Computed values

G-phase MnAl<sub>12</sub> by DFT-r2SCAN => calculated density 3.04 g/cm³, formation energy with respect to competing phases 3 meV per atom, cohesive energy E<sub>c</sub> 3.64 eV atom⁻¹, density of states at the Fermi level 0.28 per eV per atom
GeSbTe (space group C2/m, No. 12) by HSE06 with spin-orbit coupling => E<sub>inv</sub> (HSE06, negative for inverted bands) 0.04 eV, SOC-included electronic gap at the HSE06 level 0.00 eV, HSE06 topologically non-trivial gap 0.00 eV
CrP (chromium phosphide) (space group Pnma, No. 62) by DFT-r2SCAN => shear elastic modulus 93 GPa, Young's modulus 205 GPa
Sr<sub>2</sub>MgIrO<sub>6</sub> (space group I4/m, No. 87) by r2SCAN with the gap of HSE06, with independent particles => extinction coefficient k of the film at 193 nm 0.20, thin-film refractive index (n) at λ = 193 nm 2.13
ordered Ge<sub>0.125</sub>Si<sub>0.875</sub> (space group P-43m, No. 215) by r2SCAN+rVV10 => bulk modulus K 96 GPa
CdGaAsS (space group R3m, No. 160) by DD-RSH-CAM with spin-orbit coupling => calculated bandgap 1.5 eV
SrMgPt (100) surface (space group Pnma, No. 62) by DFT-r2SCAN => work function φ 2.5 eV
ScTiGe<sub>4</sub> (110) surface (space group Amm2, No. 38) by DFT-r2SCAN => surface energy 1.2 J m-2